Calculated properties

* Hf$_2$N$_2$Te [P$\bar{3}$m1, no. 164]: DFT-r2SCAN calculated density 10.41 g/cm3, E$_{coh}$ per atom 6.54 eV atom⁻¹, Fermi-level density of states 0.10 per eV per atom
* Ba$_2$Y$_2$Cu$_{13}$ [R$\bar{3}$m, no. 166]: DFT-r2SCAN calculated density 5.90 g/cm3, energy above the lowest-energy combination of other phases 45 meV atom⁻¹, E$_{coh}$ per atom 3.80 eV atom⁻¹, Fermi-level density of states 0.54 per eV per atom
* TiCoGe [P$\bar{6}$2m, no. 189]: DFT-r2SCAN calculated density 7.27 g/cm3, energy above the lowest-energy combination of other phases -16 meV atom⁻¹, E$_{coh}$ per atom 5.00 eV atom⁻¹, Fermi-level density of states 0.29 per eV per atom
* ThB$_2$ [P6/mmm, no. 191]: DFT-PBE calculated density 10.38 g/cm3, E$_{coh}$ per atom 6.72 eV atom⁻¹, Fermi-level density of states 0.28 per eV per atom
* W$_2$MoC$_3$ [P6$_3$/mmc, no. 194]: DFT-r2SCAN calculated density 13.24 g/cm3, energy above the lowest-energy combination of other phases 85 meV atom⁻¹, E$_{coh}$ per atom 7.49 eV atom⁻¹, Fermi-level density of states 0.24 per eV per atom
* La$_3$Mg$_3$Ni$_2$Au [P$\bar{6}$, no. 174]: DFT-r2SCAN calculated density 6.36 g/cm3, energy above the lowest-energy combination of other phases 9 meV atom⁻¹, E$_{coh}$ per atom 3.67 eV atom⁻¹, Fermi-level density of states 0.77 per eV per atom
* CsCl-type LiMg: r2SCAN+rVV10 calculated density 1.29 g/cm3, energy above the lowest-energy combination of other phases -8 meV atom⁻¹, E$_{coh}$ per atom 1.77 eV atom⁻¹, Fermi-level density of states 0.39 per eV per atom
* Y$_3$Ni$_2$PdBi$_3$ [Pmm2, no. 25]: r2SCAN+rVV10 calculated density 9.07 g/cm3, energy above the lowest-energy combination of other phases 63 meV atom⁻¹, E$_{coh}$ per atom 4.68 eV atom⁻¹, Fermi-level density of states 0.11 per eV per atom
* hcp Cd: DFT-r2SCAN calculated density 8.44 g/cm3, E$_{coh}$ per atom 1.07 eV atom⁻¹, Fermi-level density of states 0.229 per eV per atom; vs experiment: density 8650 kg/m³ (hcp, 293 K), cohesive energy 1.16 eV per atom (sublimation energy)
* Tl$_3$GaS$_3$ [P$\bar{1}$, no. 2]: optB86b-vdW calculated density 7.01 g/cm3, energy above the lowest-energy combination of other phases 10 meV atom⁻¹
* NpO3F [Cmcm]: r2SCAN+rVV10 calculated density 6.92 g/cm3, E$_{coh}$ per atom 5.58 eV atom⁻¹
* Mn$_4$Rh$_7$Ge$_6$ [Im$\bar{3}$m, no. 229]: DFT-r2SCAN calculated density 8.96 g/cm3, energy above the lowest-energy combination of other phases 71 meV atom⁻¹, E$_{coh}$ per atom 4.85 eV atom⁻¹, Fermi-level density of states 0.36 per eV per atom
* ScSbO$_4$ [I4$_1$md, no. 109]: DFT-r2SCAN calculated density 5.39 g/cm3, energy above the lowest-energy combination of other phases 23 meV atom⁻¹, E$_{coh}$ per atom 5.52 eV atom⁻¹
* GdHSe [P$\bar{6}$m2, no. 187]: DFT-r2SCAN calculated density 7.63 g/cm3, energy above the lowest-energy combination of other phases -103 meV atom⁻¹, E$_{coh}$ per atom 4.60 eV atom⁻¹
* Sr$_2$YO$_2$(AsO$_4$) [Cmc2$_1$, no. 36]: DFT-PBE calculated density 4.45 g/cm3, energy above the lowest-energy combination of other phases 31 meV atom⁻¹, E$_{coh}$ per atom 5.53 eV atom⁻¹
* rock salt LaTe [Fm$\bar{3}$m, no. 225]: r2SCAN+rVV10 calculated density 6.56 g/cm3, energy above the lowest-energy combination of other phases -180 meV atom⁻¹, E$_{coh}$ per atom 5.21 eV atom⁻¹, Fermi-level density of states 0.69 per eV per atom; vs experiment: density 6.68 g/cm³ (cubic, theoretical density)